Simulation summary

Calculations on Ca2MgAg3 in P6_3/mmc, #194 with DFT-r2SCAN yield a plasma frequency of 4.65 eV, a rms Fermi velocity of 5.75 ×10⁵ m/s, a resistivity times mean free path of 15.0 ×10⁻¹⁶ Ω m², a lowest plasma frequency of 4.51 eV, a highest plasma frequency of 4.92 eV and a resistivity times mean free path along best axis of 13.5 ×10⁻¹⁶ Ω m².
With DFT-r2SCAN, we obtain for BaNi6P2 in P4/mmm, #123 a plasma frequency of 3.08 eV, a rms Fermi velocity of 2.46 ×10⁵ m/s, a resistivity times mean free path of 15.6 ×10⁻¹⁶ Ω m², a lowest plasma frequency of 2.14 eV, a highest plasma frequency of 3.46 eV and a resistivity times mean free path along best axis of 11.9 ×10⁻¹⁶ Ω m².
With r²SCAN+rVV10, we obtain for Cs3ThPu2Se6 in C2/m, #12 a plasma frequency of 0.52 eV, a rms Fermi velocity of 0.63 ×10⁵ m/s, a resistivity times mean free path of 133 ×10⁻¹⁶ Ω m², a lowest plasma frequency of 0.31 eV, a highest plasma frequency of 0.65 eV and a resistivity times mean free path along best axis of 79.0 ×10⁻¹⁶ Ω m².
Calculations on CaPt2InSi in P4/nmm with DFT-r2SCAN yield a plasma frequency of 5.07 eV, a rms Fermi velocity of 6.28 ×10⁵ m/s, a resistivity times mean free path of 12.8 ×10⁻¹⁶ Ω m², a lowest plasma frequency of 4.13 eV, a highest plasma frequency of 5.48 eV and a resistivity times mean free path along best axis of 10.8 ×10⁻¹⁶ Ω m².
With DFT-r2SCAN, we obtain for Zr10CoSb5 in I422, #97 a plasma frequency of 2.17 eV, a rms Fermi velocity of 2.78 ×10⁵ m/s, a resistivity times mean free path of 31.7 ×10⁻¹⁶ Ω m², a lowest plasma frequency of 1.54 eV, a highest plasma frequency of 3.07 eV and a resistivity times mean free path along best axis of 17.5 ×10⁻¹⁶ Ω m².
Calculations on Y2MgPt2 in P4/mbm with DFT-r2SCAN yield a plasma frequency of 4.04 eV, a rms Fermi velocity of 4.65 ×10⁵ m/s, a resistivity times mean free path of 15.7 ×10⁻¹⁶ Ω m², a lowest plasma frequency of 3.37 eV, a highest plasma frequency of 4.33 eV and a resistivity times mean free path along best axis of 14.9 ×10⁻¹⁶ Ω m².
Calculations on LaMg3Co8 in R3m, #160 with DFT-r2SCAN yield a plasma frequency of 3.38 eV, a rms Fermi velocity of 2.81 ×10⁵ m/s, a resistivity times mean free path of 15.0 ×10⁻¹⁶ Ω m², a lowest plasma frequency of 2.40 eV, a highest plasma frequency of 3.78 eV and a resistivity times mean free path along best axis of 12.1 ×10⁻¹⁶ Ω m².
Calculations on Ti3RhN in Cmcm, #63 with DFT-r2SCAN yield a plasma frequency of 2.61 eV, a rms Fermi velocity of 3.04 ×10⁵ m/s, a resistivity times mean free path of 23.1 ×10⁻¹⁶ Ω m², a lowest plasma frequency of 1.98 eV, a highest plasma frequency of 2.97 eV and a resistivity times mean free path along best axis of 18.2 ×10⁻¹⁶ Ω m².
Calculations on Pd4Pt5Ag2 in C2/m, #12 with DFT-r2SCAN yield a plasma frequency of 4.29 eV, a rms Fermi velocity of 3.15 ×10⁵ m/s, a resistivity times mean free path of 9.71 ×10⁻¹⁶ Ω m², a lowest plasma frequency of 2.93 eV, a highest plasma frequency of 5.90 eV and a resistivity times mean free path along best axis of 5.72 ×10⁻¹⁶ Ω m².
Calculations on Ba2Pd3P3 in Immm with DFT-r2SCAN yield a plasma frequency of 3.10 eV, a rms Fermi velocity of 4.75 ×10⁵ m/s, a resistivity times mean free path of 26.5 ×10⁻¹⁶ Ω m², a lowest plasma frequency of 2.32 eV, a highest plasma frequency of 3.58 eV and a resistivity times mean free path along best axis of 21.3 ×10⁻¹⁶ Ω m².
Calculations on MgIn in R-3m, #166 with DFT-r2SCAN yield a plasma frequency of 8.56 eV, a rms Fermi velocity of 13.7 ×10⁵ m/s, a resistivity times mean free path of 9.51 ×10⁻¹⁶ Ω m², a lowest plasma frequency of 7.37 eV, a highest plasma frequency of 9.10 eV and a resistivity times mean free path along best axis of 8.79 ×10⁻¹⁶ Ω m².
With DFT-r2SCAN, we obtain for Ba8Ir2Au in C2/m, #12 a plasma frequency of 1.81 eV, a rms Fermi velocity of 3.00 ×10⁵ m/s, a resistivity times mean free path of 48.0 ×10⁻¹⁶ Ω m², a lowest plasma frequency of 1.57 eV, a highest plasma frequency of 1.96 eV and a resistivity times mean free path along best axis of 42.9 ×10⁻¹⁶ Ω m².
Calculations on MgNiBi in P4/nmm with DFT-r2SCAN yield a plasma frequency of 4.15 eV, a rms Fermi velocity of 5.32 ×10⁵ m/s, a resistivity times mean free path of 15.5 ×10⁻¹⁶ Ω m², a lowest plasma frequency of 3.50 eV, a highest plasma frequency of 4.44 eV and a resistivity times mean free path along best axis of 13.6 ×10⁻¹⁶ Ω m².
With r²SCAN+rVV10, we obtain for Ti2SbSe2 in R-3m, #166 a plasma frequency of 2.10 eV, a rms Fermi velocity of 2.14 ×10⁵ m/s, a resistivity times mean free path of 28.6 ×10⁻¹⁶ Ω m², a lowest plasma frequency of 0.14 eV, a highest plasma frequency of 2.57 eV and a resistivity times mean free path along best axis of 19.1 ×10⁻¹⁶ Ω m².
With r²SCAN+rVV10, we obtain for Sr3Ag2As4 in C2/m, #12 a plasma frequency of 1.69 eV, a rms Fermi velocity of 4.81 ×10⁵ m/s, a resistivity times mean free path of 96.7 ×10⁻¹⁶ Ω m², a lowest plasma frequency of 0.49 eV, a highest plasma frequency of 2.56 eV and a resistivity times mean free path along best axis of 48.9 ×10⁻¹⁶ Ω m².
With r²SCAN+rVV10, we obtain for TaV2Se2S4 in P3m1 a plasma frequency of 1.47 eV, a rms Fermi velocity of 2.87 ×10⁵ m/s, a resistivity times mean free path of 68.4 ×10⁻¹⁶ Ω m², a lowest plasma frequency of 0.18 eV, a highest plasma frequency of 1.79 eV and a resistivity times mean free path along best axis of 45.8 ×10⁻¹⁶ Ω m².
With DFT-r2SCAN, we obtain for HfNi5As in P4/mmm a plasma frequency of 2.56 eV, a rms Fermi velocity of 2.41 ×10⁵ m/s, a resistivity times mean free path of 21.1 ×10⁻¹⁶ Ω m², a lowest plasma frequency of 2.50 eV, a highest plasma frequency of 2.59 eV and a resistivity times mean free path along best axis of 18.9 ×10⁻¹⁶ Ω m².
With DFT-r2SCAN, we obtain for CuMnGeS4 in Imma, #74 a plasma frequency of 2.48 eV, a rms Fermi velocity of 3.57 ×10⁵ m/s, a resistivity times mean free path of 30.2 ×10⁻¹⁶ Ω m², a lowest plasma frequency of 2.31 eV, a highest plasma frequency of 2.58 eV and a resistivity times mean free path along best axis of 27.2 ×10⁻¹⁶ Ω m².
Calculations on BaPd2Al9 in P6/mmm, #191 with DFT-r2SCAN yield a plasma frequency of 3.84 eV, a rms Fermi velocity of 5.88 ×10⁵ m/s, a resistivity times mean free path of 21.2 ×10⁻¹⁶ Ω m², a lowest plasma frequency of 3.66 eV, a highest plasma frequency of 4.18 eV and a resistivity times mean free path along best axis of 18.7 ×10⁻¹⁶ Ω m².
Calculations on Ba4SrInAl5 in P-6m2, #187 with DFT-r2SCAN yield a plasma frequency of 2.36 eV, a rms Fermi velocity of 3.01 ×10⁵ m/s, a resistivity times mean free path of 29.9 ×10⁻¹⁶ Ω m², a lowest plasma frequency of 2.30 eV, a highest plasma frequency of 2.48 eV and a resistivity times mean free path along best axis of 27.6 ×10⁻¹⁶ Ω m².
With DFT-r2SCAN, we obtain for CaNiAl5 in P4/mmm, #123 a plasma frequency of 5.14 eV, a rms Fermi velocity of 8.07 ×10⁵ m/s, a resistivity times mean free path of 16.0 ×10⁻¹⁶ Ω m², a lowest plasma frequency of 3.78 eV, a highest plasma frequency of 5.70 eV and a resistivity times mean free path along best axis of 13.5 ×10⁻¹⁶ Ω m².
With DFT-r2SCAN, we obtain for ScZrCo10 in Pmmm a plasma frequency of 3.87 eV, a rms Fermi velocity of 2.98 ×10⁵ m/s, a resistivity times mean free path of 12.7 ×10⁻¹⁶ Ω m², a lowest plasma frequency of 3.48 eV, a highest plasma frequency of 4.46 eV and a resistivity times mean free path along best axis of 11.3 ×10⁻¹⁶ Ω m².
Calculations on AmPt6B2 in P6/mmm, #191 with DFT-r2SCAN yield a plasma frequency of 3.72 eV, a rms Fermi velocity of 3.77 ×10⁵ m/s, a resistivity times mean free path of 16.7 ×10⁻¹⁶ Ω m², a lowest plasma frequency of 3.20 eV, a highest plasma frequency of 4.60 eV and a resistivity times mean free path along best axis of 12.2 ×10⁻¹⁶ Ω m².
With DFT-r2SCAN, we obtain for Ca5PtAu4 in P4/mmm, #123 a plasma frequency of 5.99 eV, a rms Fermi velocity of 7.54 ×10⁵ m/s, a resistivity times mean free path of 11.5 ×10⁻¹⁶ Ω m², a lowest plasma frequency of 5.97 eV, a highest plasma frequency of 6.03 eV and a resistivity times mean free path along best axis of 11.3 ×10⁻¹⁶ Ω m².
With DFT-r2SCAN, we obtain for PdCu5Au4 in P4/mmm, #123 a plasma frequency of 7.11 eV, a rms Fermi velocity of 10.2 ×10⁵ m/s, a resistivity times mean free path of 10.3 ×10⁻¹⁶ Ω m², a lowest plasma frequency of 7.09 eV, a highest plasma frequency of 7.15 eV and a resistivity times mean free path along best axis of 9.72 ×10⁻¹⁶ Ω m².
With DFT-r2SCAN, we obtain for K2Zn3RhF12 in C2/m a plasma frequency of 0.48 eV, a rms Fermi velocity of 0.82 ×10⁵ m/s, a resistivity times mean free path of 225 ×10⁻¹⁶ Ω m², a lowest plasma frequency of 0.18 eV, a highest plasma frequency of 0.60 eV and a resistivity times mean free path along best axis of 155 ×10⁻¹⁶ Ω m².
Calculations on Y2ZnInAl in P21/m with DFT-r2SCAN yield a plasma frequency of 2.68 eV, a rms Fermi velocity of 3.47 ×10⁵ m/s, a resistivity times mean free path of 25.6 ×10⁻¹⁶ Ω m², a lowest plasma frequency of 2.13 eV, a highest plasma frequency of 2.94 eV and a resistivity times mean free path along best axis of 21.0 ×10⁻¹⁶ Ω m².
Calculations on BaSrIr2Si2 in P4mm, #99 with r²SCAN+rVV10 yield a plasma frequency of 2.88 eV, a rms Fermi velocity of 4.13 ×10⁵ m/s, a resistivity times mean free path of 25.7 ×10⁻¹⁶ Ω m², a lowest plasma frequency of 2.62 eV, a highest plasma frequency of 3.33 eV and a resistivity times mean free path along best axis of 19.5 ×10⁻¹⁶ Ω m².
Calculations on Ni5Cu in P-6m2, #187 with DFT-r2SCAN yield a plasma frequency of 4.97 eV, a rms Fermi velocity of 3.11 ×10⁵ m/s, a resistivity times mean free path of 7.83 ×10⁻¹⁶ Ω m², a lowest plasma frequency of 3.14 eV, a highest plasma frequency of 5.67 eV and a resistivity times mean free path along best axis of 6.02 ×10⁻¹⁶ Ω m².
With DFT-r2SCAN, we obtain for MnFePt3 in C2/c, #15 a plasma frequency of 3.14 eV, a rms Fermi velocity of 3.27 ×10⁵ m/s, a resistivity times mean free path of 18.1 ×10⁻¹⁶ Ω m², a lowest plasma frequency of 2.88 eV, a highest plasma frequency of 3.49 eV and a resistivity times mean free path along best axis of 16.8 ×10⁻¹⁶ Ω m².
With DFT-r2SCAN, we obtain for LaNi4Rh in Cmmm a plasma frequency of 3.71 eV, a rms Fermi velocity of 3.18 ×10⁵ m/s, a resistivity times mean free path of 13.0 ×10⁻¹⁶ Ω m², a lowest plasma frequency of 3.53 eV, a highest plasma frequency of 3.96 eV and a resistivity times mean free path along best axis of 11.6 ×10⁻¹⁶ Ω m².
Calculations on Zr3TiPd2 in P4mm with DFT-r2SCAN yield a plasma frequency of 4.14 eV, a rms Fermi velocity of 4.34 ×10⁵ m/s, a resistivity times mean free path of 13.2 ×10⁻¹⁶ Ω m², a lowest plasma frequency of 3.61 eV, a highest plasma frequency of 4.38 eV and a resistivity times mean free path along best axis of 11.9 ×10⁻¹⁶ Ω m².